DFT results

According to r2SCAN with half a core hole, the O atom (of those within 4 Å) whose 1s level changes most at an O vacancy (charge +2) in amorphous In-Ga-Zn oxide (In:Ga:Zn = 1:2:1) (remark: such values missed their lab check; a learned potential made the glass; some sites aren't minima in HSE06; some sites include a lasting rearrangement of the glass) has a centroid of the O K-edge absorption (over 528 to 548 eV, with 1 eV broadening, calibrated to ZnO's measured peak, highest of 34 sites) of 539.34 eV, a scatter (1σ) of the centroid of the O K-edge absorption (over 34 sites) of 0.31 eV, a centroid of the O K-edge absorption (over 528 to 548 eV, with 1 eV broadening, calibrated to ZnO's measured peak, mean over the 6 sites where it's bonded to 2 Ga and 1 Zn) of 539.12 eV, a centroid of the O K-edge absorption (over 528 to 548 eV, with 1 eV broadening, calibrated to ZnO's measured peak, mean over the 3 sites where it's bonded to 2 Ga and 2 Zn) of 538.81 eV, a centroid of the O K-edge absorption (over 528 to 548 eV, with 1 eV broadening, calibrated to ZnO's measured peak, mean over the 3 sites where it's bonded to 3 Ga) of 539.11 eV and a centroid of the O K-edge absorption (over 528 to 548 eV, with 1 eV broadening, calibrated to ZnO's measured peak, mean over the 3 sites where it's bonded to 2 In and 1 Ga) of 538.63 eV.

At the LAK with a full core hole on r2SCAN geometries level, a random O atom in reduced-density amorphous InGaZnO4 (ρ = 5.53 g cm⁻³) (non-defective) (remark: such values missed their lab check; a learned potential made the glass) shows a centroid of the O K-edge absorption (over 528 to 548 eV, with 1 eV broadening, calibrated to ZnO's measured peak, mean over the 4 sites where it's bonded to 4 In) of 538.36 eV, a centroid of the O K-edge absorption (over 528 to 548 eV, with 1 eV broadening, calibrated to ZnO's measured peak, mean over the 6 sites where it's bonded to 1 In and 2 Ga) of 538.67 eV, a centroid of the O K-edge absorption (over 528 to 548 eV, with 1 eV broadening, calibrated to ZnO's measured peak, mean over the 10 sites where it's bonded to 1 In, 1 Ga and 1 Zn) of 538.49 eV and a centroid of the O K-edge absorption (over 528 to 548 eV, with 1 eV broadening, calibrated to ZnO's measured peak, mean over the 4 sites where it's bonded to 1 In, 1 Ga and 2 Zn) of 538.63 eV.